First-principles data

When Re substituting for Sr (9-fold site) in Ruddlesden–Popper O₇Sr₃Ti₂ (I4/mmm) (substituted fraction x = 1/12) is calculated with r2SCAN (remark: doubtful: two programs disagree under PBEsol), the highest spin moment of any atom is 0.491 μB.
We ran HSE06 on B4P3Sb (I-42m) and found that its volume is 12.9 A^3/atom.
We ran r2SCAN on the (11-20) surface of CuS2 (R-3m) (12.7 Å film) and found that its γ_surf is 0.51 J/m2.
We ran PBEsol on Co₂Fe₇ (P-3m1) and found that its volume is 11.0 A^3/atom.